Simulation summary

SevenNet-0 (machine-learned potential) predicts that a neutral O vacancy (site 2 of 4) in HfSn3O8 in Pmmm (24-atom cell, from the pure elements) has an E_f of 4.54 eV.

PBE0 predicts that the neutral point defect V_Se in Hg2S2SeZn in P3m1 (24-site supercell) has a theoretical widest DOS gap near the Fermi level E_F of 1.867 eV and a theoretical energy gap between occupied and unoccupied states of 1.867 eV.